monoclinic MoAgO3F (space group P21/m) was studied in r2SCAN, where its lattice vibrational free energy at 50 K equals 59 meV/atom, its lattice vibrational free energy at 100 K equals 56 meV/atom, its lattice vibrational free energy at 200 K equals 41 meV/atom, its lattice vibrational free energy at 298 K equals 19 meV/atom, its lattice vibrational free energy at 600 K equals -88 meV/atom and its lattice vibrational free energy at 1000 K equals -286 meV/atom.

monoclinic tantalum diarsenide (space group C2/m) was studied in r2SCAN, where its lattice vibrational free energy at 50 K equals 33 meV/atom, its lattice vibrational free energy at 100 K equals 31 meV/atom, its lattice vibrational free energy at 200 K equals 15 meV/atom, its lattice vibrational free energy at 298 K equals -12 meV/atom, its lattice vibrational free energy at 600 K equals -136 meV/atom and its lattice vibrational free energy at 1000 K equals -361 meV/atom.

BaMgS2 (space group Pmmn) was studied in r²SCAN+rVV10, where its lattice vibrational free energy at 50 K equals 35 meV/atom, its lattice vibrational free energy at 100 K equals 31 meV/atom, its lattice vibrational free energy at 200 K equals 13 meV/atom, its lattice vibrational free energy at 298 K equals -15 meV/atom, its lattice vibrational free energy at 600 K equals -144 meV/atom and its lattice vibrational free energy at 1000 K equals -373 meV/atom.

Within r²SCAN+rVV10, orthorhombic MgSrBaAs2 (space group Cmc21) is found to have a lattice vibrational free energy at 50 K of 25 meV/atom, a lattice vibrational free energy at 100 K of 19 meV/atom, a lattice vibrational free energy at 200 K of -4 meV/atom, a lattice vibrational free energy at 298 K of -39 meV/atom, a lattice vibrational free energy at 600 K of -190 meV/atom and a lattice vibrational free energy at 1000 K of -449 meV/atom.

Within r2SCAN, YO(OH) (space group P21/m) is found to have a lattice vibrational free energy at 50 K of 120 meV/atom, a lattice vibrational free energy at 100 K of 119 meV/atom, a lattice vibrational free energy at 200 K of 111 meV/atom, a lattice vibrational free energy at 298 K of 97 meV/atom, a lattice vibrational free energy at 600 K of 21 meV/atom and a lattice vibrational free energy at 1000 K of -131 meV/atom.

α-selenium dioxide was studied in r²SCAN+rVV10, where its lattice vibrational free energy at 50 K equals 68 meV/atom, its lattice vibrational free energy at 100 K equals 65 meV/atom, its lattice vibrational free energy at 200 K equals 54 meV/atom, its lattice vibrational free energy at 298 K equals 34 meV/atom, its lattice vibrational free energy at 600 K equals -60 meV/atom and its lattice vibrational free energy at 1000 K equals -241 meV/atom.

Within r2SCAN, hexagonal La3TeO9B (space group P63) is found to have a lattice vibrational free energy at 50 K of 72 meV/atom, a lattice vibrational free energy at 100 K of 70 meV/atom, a lattice vibrational free energy at 200 K of 60 meV/atom, a lattice vibrational free energy at 298 K of 43 meV/atom, a lattice vibrational free energy at 600 K of -45 meV/atom and a lattice vibrational free energy at 1000 K of -217 meV/atom.

trigonal Pt2BaO6 (space group P-31m) was studied in r2SCAN, where its lattice vibrational free energy at 50 K equals 64 meV/atom, its lattice vibrational free energy at 100 K equals 62 meV/atom, its lattice vibrational free energy at 200 K equals 50 meV/atom, its lattice vibrational free energy at 298 K equals 31 meV/atom, its lattice vibrational free energy at 600 K equals -63 meV/atom and its lattice vibrational free energy at 1000 K equals -244 meV/atom.

Within r²SCAN+rVV10, tetragonal FeMnSe2 (space group P-4m2) is found to have a lattice vibrational free energy at 50 K of 30 meV/atom, a lattice vibrational free energy at 100 K of 25 meV/atom, a lattice vibrational free energy at 200 K of 4 meV/atom, a lattice vibrational free energy at 298 K of -27 meV/atom, a lattice vibrational free energy at 600 K of -167 meV/atom and a lattice vibrational free energy at 1000 K of -411 meV/atom.

C9H14AgN5S3 (space group P63/m) was studied in r²SCAN+rVV10, where its lattice vibrational free energy at 50 K equals 208 meV/atom, its lattice vibrational free energy at 100 K equals 206 meV/atom, its lattice vibrational free energy at 200 K equals 198 meV/atom, its lattice vibrational free energy at 298 K equals 187 meV/atom, its lattice vibrational free energy at 600 K equals 132 meV/atom and its lattice vibrational free energy at 1000 K equals 22 meV/atom.

monoclinic Ta2MnCa2O8 (space group C2/c) was studied in r²SCAN+U, where its lattice vibrational free energy at 50 K equals 64 meV/atom, its lattice vibrational free energy at 100 K equals 62 meV/atom, its lattice vibrational free energy at 200 K equals 52 meV/atom, its lattice vibrational free energy at 298 K equals 34 meV/atom, its lattice vibrational free energy at 600 K equals -57 meV/atom and its lattice vibrational free energy at 1000 K equals -233 meV/atom.

orthorhombic MoCaO3 was studied in r²SCAN+U, where its lattice vibrational free energy at 50 K equals 63 meV/atom, its lattice vibrational free energy at 100 K equals 62 meV/atom, its lattice vibrational free energy at 200 K equals 54 meV/atom, its lattice vibrational free energy at 298 K equals 37 meV/atom, its lattice vibrational free energy at 600 K equals -49 meV/atom and its lattice vibrational free energy at 1000 K equals -219 meV/atom.

Within r²SCAN+rVV10, tetragonal GaCd2CuTe4 (space group I-42m) is found to have a lattice vibrational free energy at 50 K of 20 meV/atom, a lattice vibrational free energy at 100 K of 13 meV/atom, a lattice vibrational free energy at 200 K of -16 meV/atom, a lattice vibrational free energy at 298 K of -56 meV/atom, a lattice vibrational free energy at 600 K of -223 meV/atom and a lattice vibrational free energy at 1000 K of -505 meV/atom.

Within r2SCAN, triclinic VAg2BaSeS3 (space group P1) is found to have a lattice vibrational free energy at 50 K of 27 meV/atom, a lattice vibrational free energy at 100 K of 21 meV/atom, a lattice vibrational free energy at 200 K of -5 meV/atom, a lattice vibrational free energy at 298 K of -42 meV/atom, a lattice vibrational free energy at 600 K of -197 meV/atom and a lattice vibrational free energy at 1000 K of -462 meV/atom.

γ-TiAl (space group P4/mmm) was studied in r2SCAN, where its lattice vibrational free energy at 50 K equals 46 meV/atom, its lattice vibrational free energy at 100 K equals 44 meV/atom, its lattice vibrational free energy at 200 K equals 34 meV/atom, its lattice vibrational free energy at 298 K equals 14 meV/atom, its lattice vibrational free energy at 600 K equals -87 meV/atom and its lattice vibrational free energy at 1000 K equals -280 meV/atom.

Within r²SCAN+U, monoclinic RhCoSr3O6 (space group C2/c) is found to have a lattice vibrational free energy at 50 K of 53 meV/atom, a lattice vibrational free energy at 100 K of 51 meV/atom, a lattice vibrational free energy at 200 K of 40 meV/atom, a lattice vibrational free energy at 298 K of 20 meV/atom, a lattice vibrational free energy at 600 K of -81 meV/atom and a lattice vibrational free energy at 1000 K of -271 meV/atom.